First-principles data

1. aluminum nitride AlN, Zn(Al)-v(Al), charge -1, spin 3/2, about Cs symmetry, nucleus: Al with 4 N at 1.86 to 1.89 Å, 5.02 Å from the atom with the most spin, mean of 2 alike: HSE06 (remark: the isotropic part lacks core polarization) isotropic ²⁷Al hyperfine coupling a -9.20 MHz, axial ²⁷Al hyperfine coupling b (A∥ = a + 2b) 0.36 MHz
2. sapphire (Al2O3), Ca(Al)-Zn(Al), charge -1, spin 1/2, about C1 symmetry, nucleus: Al with 6 O at 1.85 to 1.98 Å, 1.85 Å from the atom with the most spin: HSE06 (remark: the isotropic part lacks core polarization) isotropic ²⁷Al hyperfine coupling a -14.1 MHz, axial ²⁷Al hyperfine coupling b (A∥ = a + 2b) 0.77 MHz